formula; case; theory; distance from central Y to ligand N [Å]; smallest N–Y–N bond angle [deg]; maximum N-Y-N angle [deg]
gaseous Y(NCO)3⁻; doublet, anion of: tris(isocyanato)yttrium; ωB97X-D3(BJ); 2.217; 112; 113